Computed values

At the DFT (PBE) level, tetragonal TiCo2Al in P4/mmm shows a lattice constant a of 2.942 Å, a lattice constant c of 5.773 Å, a density of 6.404 g/cm³, a mean distance to the nearest neighbour of 2.531 Å and a shortest distance between two atoms of 2.530 Å.
According to DFT (PBE), tetragonal HfZrTiSiO8 in I-4m2 has a static dielectric constant of 18.6.
At the PBEsol+D3(BJ) level, the (010) surface plane of orthorhombic GeSiO4 in Cmmm (film thickness 6.1 Å) shows an ionization energy of 7.98 eV.
At the r2SCAN meta-GGA level, the (110) surface of FeNiB in Fmmm (7.1 Å film) (remark: doubtful: it includes the strain energy of another functional's geometry) shows a surface energy of 2.38 J/m2.
At the DFT (PBE) level, orthorhombic Li2ScTa in Pmm2 shows a formation energy of 0.40 eV/atom.
At the DFT (PBEsol) level, the (010) surface of Ta2O5 in Cmmm (6.5 Å film) shows an electron affinity of 3.73 eV. In experiments on Ta2O5 (phase not stated), the electron affinity is 3.3 eV.
According to DFT (PBEsol), the (010) surface plane of monoclinic ZrTiSi2 in P2_1/m (film thickness 3.7 Å) has a mean distance to the nearest neighbour of 2.519 Å, a distance between the film's outermost nuclei of 2.081 Å and a shortest distance between two atoms of 2.378 Å.
According to SevenNet-l3i5+D3(BJ) (machine-learned potential), the Sb_Se defect (site 3 of 4) in trigonal TiSnSe4 in P3m1 (substituted fraction x = 1/16) has a substitution energy of 1.53 eV.
At the DFT (PBEsol) level, the neutral S_Ge defect in a sheet of GeS (periodic cell with 32 atoms) (remark: doubtful) shows an electron affinity of 3.61 eV.
According to DFT (PBE), the neutral Ga_In defect (site 1 of 4) in tetragonal In5Ga3N8 in P-4 (32-atom supercell, referenced to the pure elements) has a formation energy of -1.05 eV.
According to PET-OMat-S (machine-learned potential), monoclinic Sc2AlIn3N6 in P2/m has an elastic Debye temperature of 583.3 K.
At the RPBE level, B2 IrAl (remark: doubtful) shows a density of states within about 0.4 eV of the Fermi level of 0.254 states/eV per atom.
According to WC, the Y_Zr defect in A15 Zr3Sn (substituted fraction x = 1/24) (remark: doubtful: it includes the strain energy of another functional's geometry) has a substitution energy of 0.23 eV.
At the DFT (PBEsol) level, hexagonal Zr4AlPb in P-6m2 shows a density of states within about 0.4 eV of the Fermi level of 0.770 states/eV per atom.
According to PBE0@PBE, the (010) surface plane of monoclinic SiGe in Cm (d_slab = 3.9 Å, hydrogen termination) has a calculated band gap of 3.49 eV. Experimentally, Si0.5Ge0.5 (alloy, amorphous) has an optical gap of 1.45 eV (film, hydrogenated a-Si,Ge:H, about 50 at.% Ge, glow discharge, Tauc plot).
At the PET-MAD-S 1.6 (machine-learned potential) level, monoclinic Nb4As3P in C2 shows a volume of 17.2 Å³/atom.
At the DFT (PBEsol) level, the Ge_Al defect in trigonal In2AlN3 in P3m1 (substituted fraction x = 1/4) shows a lattice constant a of 3.390 Å, a lattice constant c of 8.413 Å, a mean distance from the doped site to its 4 nearest neighbours of 1.986 Å and a change in volume per atom of 1.382 %.
At the DFT (PBEsol) level, NbGeSb in P4/nmm shows a volume of 18.7 Å³/atom.
At the optB88-vdW level, a sheet of alpha-SnO (number of layers: 5) shows an ionization energy of 4.24 eV. Experimentally, SnO (P4/nmm) has an ionisation energy of 4.65 eV (film, p-type, measured in air, photoelectron spectroscopy in air).
At the DFT (PBE) level, the (10-11) surface of alpha-Al2O3 in R-3c (6.0 Å film) shows a surface energy of 1.10 J/m2. As measured, Al2O3 (R-3c) has a mean surface energy of 1 J/m² (from equilibrium with liquid nickel, sessile drop).
According to PBE+D3(BJ), vanadium replacing niobium in monoclinic HfNbS4 in P2/m (substituted fraction x = 1/4) has a lattice constant a of 5.707 Å, a lattice constant b of 3.450 Å, a lattice constant c of 6.006 Å, a mean distance from the doped site to its 6 nearest neighbours of 2.439 Å and a change in volume per atom of -0.240 %.
At the MACE-MPA-0 (machine-learned potential) level, Cu2CdSnO4 in C2/m shows a formation energy of -1.18 eV/atom.
At the DFT (PBEsol) level, monoclinic SrHfZn4Sb4 in P2/m shows a formation energy of -0.21 eV/atom.
According to DFT (PBE), a (001) film of MnTe2 (≈8 Å thick, Mn → Sn substitution at the outermost Mn sites) has a mean distance to the nearest neighbour of 2.785 Å, a height between the outermost atoms of 7.290 Å and a distance from a replaced site to the nearest atom of the rest of the film of 2.877 Å.